| compound | symmetry | theory | result |
|---|---|---|---|
| La₂Ni₆ZnGe | C2/m | r²SCAN | 5d orbital population per La atom (occupied states) 2.3; centre of gravity of the occupied La 5d states with respect to the Fermi energy -2.63 eV; 4f orbital population per La atom (occupied states) 0.2; centre of gravity of the occupied La 4f states with respect to the Fermi energy -1.78 eV; 3d orbital population per Ni atom (occupied states) 8.9; centre of gravity of the occupied Ni 3d states with respect to the Fermi energy -1.97 eV |
| Ba₄Ag | I4/m | r²SCAN | 5p orbital population per Ba atom (occupied states) 6.0; centre of gravity of the occupied Ba 5p states with respect to the Fermi energy -14.63 eV; 4d orbital population per Ag atom (occupied states) 9.9; centre of gravity of the occupied Ag 4d states with respect to the Fermi energy -4.69 eV |